Compound	Space group	System	Theory	Cell volume per atom [Å^3/atom]
hexagonal SrHfCu₁₀	P6/mmm, #191	-0.75% (10-10) biaxial strain	DFT-LDA	13
rhombohedral TlIn	R-3m, #166	-	MACE-MPA-0 (machine-learned potential)	29
rhombohedral BiSbSe₃	R3m, #160	-	PBE+D3(BJ)	27
orthorhombic SnAlGe₂	Pmm2, #25	-	MACE-MPA-0 (machine-learned potential)	21
trigonal Sn₃GeSi₂	P3m1, #156	-	DFT (PBE)	29
NaLiO2	P3m1	-	DFT (PBEsol)	10
rhombohedral MgHgS₂	R3m, #160	-3.6% (0001) biaxial strain	DFT-LDA	22
Tl3AsSe2S	Cm	+2.25% biaxial strain in the (001) plane	rSCAN	30